First-principles data

O1 Zn1, Te$_{\mathrm{Zn}}$ center, 1 in 18 / GGA-PBEsol / energy of substitution: 4.07 eV
monoclinic ordered Cd$_{0.8}$Hg$_{0.2}$O (C2/m), Cl$_{\mathrm{O}}$ center (next to 6 Cd), 1 in 15 / optB88-vdW / average DOS within approximately ±0.4 eV of the Fermi level: 0.047 states/eV per atom
monoclinic ordered Rb$_{0.5}$K$_{0.5}$SbS$_{2}$ (C2) / r2SCAN+D3(BJ) / average electron effective mass: 0.51 m_0
tetragonal Ag3 Te1 (I4/mmm), (100) facet, 10.7 Å film / r2SCAN+D4+SOC / computed electronic band gap: 0.00 eV
orthorhombic Mo1 O4 Ta1 (Cmmm), (100) facet, 3.5 Å film / r²SCAN / WF: 6.20 eV
cubic ordered Be$_{3}$Cd$_{0.5}$Hg$_{0.5}$S$_{4}$ (F$\bar{4}$3m) / SCAN0 / computed electronic band gap: 4.55 eV
Pt2BiSbSe2 (Pm) / LDA (remark: doubtful: it includes the strain energy of another functional's geometry) / enthalpy of mixing ΔH$_{mix}$ from the Pmn21 end members PtSbSe and PtBiSe: -0.200 meV per atom
orthorhombic Nb3 Pt1 Ta2 (Cmmm) / MACE-MPA-0 (machine-learned potential) / ΔE$_{f}$: -0.23 eV per atom
orthorhombic Al1 Ni3 Ru2 Si4 (Cmmm) / r²SCAN / Debye temperature (elastic): 466.3 K
Ti3PdAl2 (Cmmm), (100) surface, 9.5 Å film / LDA / average DOS within approximately ±0.2 eV of the Fermi level: 1.323 states/eV per atom
orthorhombic ordered Al$_{0.8}$In$_{0.2}$P$_{0.4}$Sb$_{0.6}$ (Imm2) / SCAN+rVV10 / hole eff. mass (directional harmonic avg.): 0.222 m_0
Ga4NPAs2 (Pmm2), S substituting for P, 1 in 4 / r2SCAN+SOC / average DOS within approximately ±0.4 eV of the Fermi level: 0.092 states/eV per atom